First-principles data

hybrid DFT (HSE06) run on zinc carbodiimide (space group P63/mmc) finished: E_form = -0.01 eV per atom
SCAN run on VCrMnGe (space group F-43m) (remark: doubtful) finished: E_form = -0.29 eV per atom
hybrid DFT (HSE06) run on Li2MgI4 (space group Cmmm) finished: E_form = -1.34 eV per atom
DFT (PBEsol) run on Mg4Pd3Cd (space group R-3m) finished: E_form = -0.55 eV per atom
AM05 run on TiNb2Ge (space group Cmcm) (remark: doubtful: it includes the strain energy of another functional's geometry) finished: E_form = -0.30 eV per atom
DFT (r2SCAN) run on platinous sulfide (space group P63mc) finished: E_form = -0.05 eV per atom; vs measured: PtS (cooperite, P42/mmc): formation enthalpy -81.6 kJ/mol
SCAN run on PbMgSe2 (space group Cm) (remark: doubtful: it includes the strain energy of another functional's geometry) finished: E_form = -0.96 eV per atom
r2SCAN+rVV10 run on Cs2Sc2As2O (space group I4/mmm) finished: E_form = -1.74 eV per atom